Ba2CuAu2 [C2/m] / r²SCAN / DOS(EF): 0.54 per eV per atom